Relaxed structures from a DFT study of C on B's site next to a vacancy of N in BN (P63/mmc); at the measured lattice

They can include metastable forms, forms that only their symmetry keeps from distorting, and reference structures, such as a clean host or a free molecule. Many lattices were held, and may come from another functional. Learned potentials proposed many of the starting structures, and made any amorphous part.

A supercell with the defect (83 B, 1 C and 83 N atoms), relaxed in r2SCAN:
167
Lattice="-8.764 6.5056 -6.661 -8.764 6.5056 6.661 8.764 6.5056 -6.661" pbc="T T T"
C -1.333 12.374 -12.131
N -1.332 13.72 -11.812
B 1.17 12.046 -11.5
B -6.269 9.397 -8.321
B -3.764 9.398 -8.319
B -1.259 9.398 -8.316
B 1.244 9.398 -8.313
B 3.748 9.399 -8.327
N -5.016 10.12 -8.322
N -2.512 10.121 -8.323
N -0.007 10.12 -8.307
N 2.496 10.121 -8.315
B -5.016 11.566 -8.324
B -2.51 11.566 -8.331
B -0.006 11.565 -8.325
N -6.268 12.289 -8.32
N -3.764 12.289 -8.334
N -1.259 12.289 -8.338
B -6.269 13.735 -8.318
B -3.764 13.735 -8.331
B -1.259 13.733 -8.334
N -5.016 14.458 -8.324
N -2.512 14.458 -8.337
B -5.017 15.905 -8.319
N -6.268 16.627 -8.317
N 6.274 5.185 -5.147
N -6.244 5.01 -4.973
N -3.744 5.045 -5.001
N -1.241 5.067 -4.996
N 1.262 5.089 -4.986
N 3.765 5.112 -4.978
B -5.01 5.755 -4.987
B -2.501 5.78 -4.995
B 0.004 5.802 -4.989
B 2.504 5.825 -4.978
B 4.988 5.862 -5.013
N -5.036 7.194 -4.962
N -2.515 7.225 -4.989
N -0.006 7.248 -4.987
N 2.492 7.271 -4.979
N 4.97 7.292 -5.01
B -8.795 7.882 -5.029
B -3.78 7.931 -4.979
B -1.263 7.959 -4.99
B 1.239 7.986 -4.984
B 3.727 8.015 -4.986
B 6.211 7.997 -5.014
N -6.299 9.327 -4.968
N -8.785 9.351 -4.993
N -3.772 9.375 -4.987
N -1.256 9.403 -4.995
N 1.252 9.432 -4.988
N 3.753 9.457 -4.978
B -10.013 10.131 -4.988
B -7.532 10.084 -4.974
B -5.037 10.072 -4.984
B -2.514 10.109 -4.997
B -0.003 10.141 -4.996
B 2.502 10.172 -4.983
N -7.516 11.546 -4.977
N -5.015 11.528 -4.996
N -10.001 11.59 -4.977
N -2.499 11.554 -5.009
N 0.012 11.585 -5.004
B -8.75 12.31 -4.97
B -6.257 12.265 -4.99
B -3.755 12.26 -5.006
B -1.245 12.292 -5.007
N -6.238 13.715 -4.996
N -3.733 13.707 -5.012
N -1.229 13.738 -5.013
N -8.736 13.771 -4.954
B -4.978 14.426 -5.005
B -2.483 14.447 -5.012
B -7.477 14.466 -4.976
N -7.45 15.909 -4.96
N -4.955 15.869 -5.004
B -6.188 16.586 -4.978
N -7.6 7.07 -4.903
B -6.328 7.853 -4.941
B -9.944 14.576 -4.939
N -9.899 16.075 -4.907
B -8.577 16.819 -4.831
N -1.263 12.291 -1.794
B -2.512 2.892 -1.683
B -0.008 2.891 -1.675
N -3.764 3.616 -1.665
N -1.26 3.616 -1.671
N 1.243 3.615 -1.662
B -6.268 5.061 -1.65
B -3.763 5.061 -1.657
B -1.259 5.061 -1.659
B 1.244 5.061 -1.657
N -5.015 5.784 -1.65
N -2.511 5.785 -1.655
N -0.008 5.784 -1.654
B -7.52 7.228 -1.659
B -5.015 7.23 -1.655
B -2.511 7.23 -1.656
B -0.008 7.231 -1.654
N -8.772 7.952 -1.667
N -6.268 7.952 -1.657
N -3.763 7.953 -1.658
N -1.259 7.954 -1.658
N 1.244 7.953 -1.654
B -11.276 9.398 -1.666
B -8.772 9.397 -1.665
B -6.268 9.397 -1.665
B -3.763 9.399 -1.675
B -1.259 9.4 -1.677
B 1.242 9.4 -1.658
N -12.528 10.121 -1.661
N -10.024 10.121 -1.665
N -7.52 10.121 -1.663
N -5.016 10.121 -1.674
N -2.512 10.122 -1.695
N -0.008 10.123 -1.678
B -15.035 11.567 -1.659
B -12.529 11.567 -1.655
B -10.024 11.567 -1.659
B -7.52 11.566 -1.663
B -5.016 11.566 -1.685
B -2.51 11.568 -1.738
B -0.013 11.569 -1.702
N -13.781 12.29 -1.655
N -11.276 12.29 -1.656
N -8.772 12.29 -1.657
N -6.268 12.289 -1.669
N -3.765 12.29 -1.71
B -13.781 13.735 -1.655
B -11.276 13.735 -1.654
B -8.772 13.735 -1.655
B -6.268 13.735 -1.668
B -3.765 13.735 -1.704
B -1.26 13.732 -1.737
N -15.033 14.457 -1.661
N -12.528 14.458 -1.654
N -10.024 14.458 -1.653
N -7.52 14.458 -1.655
N -5.016 14.458 -1.678
N -2.513 14.458 -1.71
N -7.519 5.784 -1.647
B -2.423 10.222 1.628
N -2.514 2.929 1.686
B -3.754 3.675 1.687
N -6.241 5.11 1.675
N -3.73 5.124 1.686
B -7.499 5.817 1.664
B -4.983 5.842 1.681
B -2.468 5.851 1.689
N -7.483 7.262 1.662
N -4.964 7.291 1.679
N -2.443 7.319 1.697
B -8.741 7.969 1.656
B -6.227 7.995 1.668
B -3.703 8.027 1.685
N -11.236 9.389 1.651
N -8.735 9.415 1.66
N -6.221 9.44 1.666
N -3.688 9.482 1.661
B -12.484 10.106 1.654
B -9.992 10.127 1.659
B -7.486 10.148 1.668
B -4.968 10.173 1.665
N -7.522 5.783 4.982
B -7.521 7.227 4.983
N -8.773 7.952 4.966
